cubic diamond (C), substitutional Cr atom, neutral defect with 2 unpaired electrons by r2SCAN + T-matrix (remark: not checked against measurements; leaves out scattering by the defect's spin or reorientation) → resonance frequency for phonon scattering 7.3 THz
clean Ru(0001) surface, band of the up-and-down vibration of H bonded to three Ru (mixed with the rock of CH3 bonded to O; one mode per cell) at the reacting site before the step OMe* + H* → MeOH (earlier: MeOH dissociates at a bond to H), cell covering 1.0 square nanometres by rev-vdW-DF2 (remark: not checked against measurements) → integrated IR absorption intensity per cell, polarised along the surface normal 0.3 km/mol
Al on Mo's site in a stack of monoclinic HfO2(010) between Mo(110) electrodes, in the electrode's outer plane at interface 1, at a site bonded to 10 Mo + 1 O, 9.4×10¹³ per cm² by LAK (remark: one site in one model) → atoms-in-molecules (AIM) net charge on the aluminum atom 1.01 e
AlCl₃ on fluorinated anatase TiO₂(101) (5.2 terminal and 5.2 bridging F per nm²), intact molecule, surface coverage 0.86 nm^-2 by rev-vdW-DF2//r2SCAN+rVV10 (remark: not checked against measurements; counts from the monomer, though the vapour can be largely dimers) → adsorption energy (negative if bound) -0.76 eV
wurtzite AlN co-doped with Hf on 4.17% of cation sites and C on 4.17% of anion sites, fully relaxed, single Al₄₆Hf₂C₂N₄₆ SQS by r²SCAN → open-circuit longitudinal sound velocity along the c axis 10.28 km/s
amorphous In-Zn oxide (In:Zn = 1:2), In atom (neighbours O at 2.07, 2.14, 2.17 and 2.33 Å; nearest metal Zn at 3.01 Å; 2.53 Å from the defect) at an O vacancy (charge +1; the missing O was bonded to 1 In and 3 Zn; nearest metals Zn at 1.9 Å, Zn at 2.5 Å, In at 2.5 Å, Zn at 2.7 Å and Zn at 3.0 Å) by LAK on r2SCAN geometries (remark: a learned potential made the glass; this form is never the stable one in HSE06) → s-channel spin population in the atom's projector augmented-wave sphere 0.061 electrons, p-projected spin density integrated over the atomic PAW sphere 0.054 electrons, d component of the site-projected spin magnetisation (PAW sphere) 0.004 electrons
non-crystalline InGaZnO₄ formed by cooling at 270 kelvin per picosecond, Ga atom (bonded to 4 O; 3.87 Å from the defect) at interstitial H (charge +1; as a hydroxyl; nearest metals Ga at 2.3 Å, Ga at 2.7 Å, Zn at 2.7 Å, In at 2.8 Å and Zn at 3.0 Å) by HSE06 on r2SCAN geometries (remark: such values missed their lab check; a learned potential made the glass) → ⁷¹Ga NMR quadrupolar coupling parameter C_Q -14.2 MHz
GaN, F at an interstitial site, total magnetic moment 1 μB for q = 0 and 0 μB for q = -1 by DD-r2SCAN (remark: one charge is never the lowest (negative U)) → configuration-coordinate difference ΔQ between the q = 0 and q = -1 equilibrium geometries 5.69 amu^½ Å, peak atomic displacement for the 0/-1 charge-state pair 0.55 angstrom